Q: What does SCAN give for a neutral Ge-on-Si antisite (next to 1 C) in CGe2Si3 (P3m1, trigonal) (pure-element reservoirs, 24-atom supercell) (remark: doubtful: it includes the strain energy of another functional's geometry)?
A: The E_f is 0.50 eV.

Q: What does HSEsol give for the (1 1 0) surface plane of B2 GaIr (film thickness 6.5 Å)?
A: The WF is 5.40 eV.

Task: estimate the GGA-PBEsol result for the (0 1 0) surface plane of CGe3PbSi3 (Cm, monoclinic) (film thickness 7.7 Å).
Answer: WF 3.89 eV

Task: estimate the GGA-PBEsol result for Pb at the Al position in scandium gallium aluminum oxide (Sc2GaAlO6) (R3, rhombohedral) (1/4 substitution).
Answer: substitutional energy 7.16 eV

Q: What does HSE06@PBE give for a freestanding sheet of AsO4Sb?
A: The computed bandgap is 5.13 eV.

Q: What does GGA-PBEsol give for a neutral Si-on-Ge antisite in GeSi7 (R3, rhombohedral) (32-site supercell)?
A: The average outward displacement of the defect's nearest neighbors is -0.049 Å and the maximum displacement of a host atom from its unrelaxed position is 0.062 Å.

Q: What does GGA-PBEsol give for Mg3ZnS3O (Amm2)?
A: The formation energy per atom is -1.51 eV per atom.

Task: estimate the LDA result for a freestanding sheet of 2H-GaS (1-layer-thick film).
Answer: electron affinity 4.00 eV

Q: What does optB88-vdW give for AsCdSe3 (R-3, rhombohedral)?
A: The average volume per atom is 25.9 A^3/atom.

Q: What does GGA-PBEsol give for the (10-10) surface plane of As2In6P3Sb (P31m, trigonal) (film thickness 19.5 Å) (remark: doubtful: it includes the strain energy of another functional's geometry)?
A: The E_surf is 0.49 J m-2.

Q: What does r²SCAN give for the (1 0 0) surface plane of silver indium selenide (AgInSe2) (P4/nmm, tetragonal) (film thickness 3.9 Å)?
A: The E_surf is 0.12 J m-2.

Q: What does GGA-PBEsol give for Cl at the Te position (next to 3 Ti) in a sheet of PtSe2Te2Ti (1/8 substitution) (remark: doubtful)?
A: The WF is 5.09 eV.

Task: estimate the GGA-PBE result for the Pd-Au-In compound PdAuIn8 (C222, orthorhombic).
Answer: average distance from Pd to its 8 nearest neighbors 2.818 Å

Q: What does GGA-PBE give for a film with its surfaces parallel to the (10-10) planes of niobium carbide (Nb2C) (~11 Å thick)?
A: The cell parameter a is 3.136 Å, the length of lattice vector b is 4.986 Å, the mean nearest-neighbor separation is 2.161 Å and the thickness d from the bottommost to the topmost atom is 9.462 Å.

Q: What does WC give for the Rh-Co compound RhCo (P-6m2, hexagonal)?
A: The N(E) within ~0.4 eV of E_F is 1.213 states/eV per atom, the degree of spin polarisation around E_F is -7.60 % and the largest on-site spin moment is 1.837 μ_B.

Task: estimate the HSE06@PBE result for the (11-20) surface plane of gallium aluminum nitride (GaAlN2) (P3m1, trigonal) (film thickness 4.8 Å).
Answer: IP 6.31 eV